* BaMg2Sb2 (I4/mmm, No. 139), carriers: holes: a calculation of masses (PBEsol's bands fitted to HSE06's, with spin-orbit coupling) assured hole Fermi surface complexity factor (HSE06) 3, minimum vertical separation between the two highest valence bands near the VBM (HSE06) 0.26 eV